r2SCAN with HSE06 band edges run on O6Sc2Sr3 (I4/mmm), Sr on the Sc site finished: zero phonon line (electron capture at charge 0) = 3.21 eV, relaxation energy (electron capture at charge 0) = 1.34 eV, mean phonon energy (electron capture at charge 0) = 40 meV, lower bound on the Huang Rhys factor (electron capture at charge 0) = 33.3, classical barrier to nonradiative capture (electron capture at charge 0) = 0.65 eV, emission peak if radiative (electron capture at charge 0) = 1.87 eV
r2SCAN+rVV10 with HSE06 band edges run on zinc blende ZnTe, Zr dopant on a Zn site (remark: further charges may be stable) finished: zero phonon line (hole capture at charge 0) = 1.32 eV, relaxation energy (hole capture at charge 0) = 0.16 eV, mean phonon energy (hole capture at charge 0) = 20 meV, lower bound on the Huang Rhys factor (hole capture at charge 0) = 8.0, classical barrier to nonradiative capture (hole capture at charge 0) = 2.11 eV, emission peak if radiative (hole capture at charge 0) = 1.16 eV
r2SCAN with HSE06 band edges run on reidite (ZrSiO4) (I41/a), P on Si's site (remark: further charges may be stable) finished: zero phonon line (hole capture at charge 0) = 4.89 eV, relaxation energy (hole capture at charge 0) = 0.84 eV, mean phonon energy (hole capture at charge 0) = 83 meV, lower bound on the Huang Rhys factor (hole capture at charge 0) = 10.1, classical barrier to nonradiative capture (hole capture at charge 0) = 4.92 eV, emission peak if radiative (hole capture at charge 0) = 4.06 eV
r2SCAN+rVV10 with HSE06 band edges run on CdMg3Te4 (P-4m2), missing Cd atom (remark: further charges may be stable) finished: zero phonon line (electron capture at charge -1) = 1.32 eV, relaxation energy (electron capture at charge -1) = 0.42 eV, mean phonon energy (electron capture at charge -1) = 20 meV, lower bound on the Huang Rhys factor (electron capture at charge -1) = 20.3, classical barrier to nonradiative capture (electron capture at charge -1) = 0.50 eV, emission peak if radiative (electron capture at charge -1) = 0.91 eV
r2SCAN+rVV10 with HSE06 band edges run on CsNaTe (P4/nmm), Cs on Na's site finished: zero phonon line (electron capture at charge +1) = 2.72 eV, relaxation energy (electron capture at charge +1) = 0.46 eV, mean phonon energy (electron capture at charge +1) = 12 meV, lower bound on the Huang Rhys factor (electron capture at charge +1) = 39.6, classical barrier to nonradiative capture (electron capture at charge +1) = 2.78 eV, emission peak if radiative (electron capture at charge +1) = 2.26 eV
r2SCAN with HSE06 band edges run on Ga3InO6 (P-1), missing O atom, atomic position 2i: 0.24, 0.32, 0.4 (remark: further charges may be stable) finished: zero phonon line (hole capture at charge 0) = 2.37 eV, relaxation energy (hole capture at charge 0) = 1.05 eV, mean phonon energy (hole capture at charge 0) = 43 meV, lower bound on the Huang Rhys factor (hole capture at charge 0) = 24.3, classical barrier to nonradiative capture (hole capture at charge 0) = 0.42 eV, emission peak if radiative (hole capture at charge 0) = 1.32 eV
r2SCAN with HSE06 band edges run on Cu6Zn3As4S12 (R3), Mg on Cu's site, site 9b at 0.04 0.59 0 (remark: further charges may be stable) finished: zero phonon line (hole capture at charge -1) = 0.98 eV, relaxation energy (hole capture at charge -1) = 0.27 eV, mean phonon energy (hole capture at charge -1) = 21 meV, lower bound on the Huang Rhys factor (hole capture at charge -1) = 13.1, classical barrier to nonradiative capture (hole capture at charge -1) = 0.45 eV, emission peak if radiative (hole capture at charge -1) = 0.71 eV
r2SCAN+rVV10 with HSE06 band edges run on Cu3S8Ta2Tl3 (C2), Mg dopant on a Cu site, crystallographic site 4c, frac. coords. [0.13, 0.25, 0.68] (remark: further charges may be stable) finished: zero phonon line (hole capture at charge 0) = 2.12 eV, relaxation energy (hole capture at charge 0) = 0.36 eV, mean phonon energy (hole capture at charge 0) = 32 meV, classical barrier to nonradiative capture (hole capture at charge 0) = 2.14 eV, emission peak if radiative (hole capture at charge 0) = 1.76 eV, emission width at 300 K (hole capture at charge 0) = 0.34 eV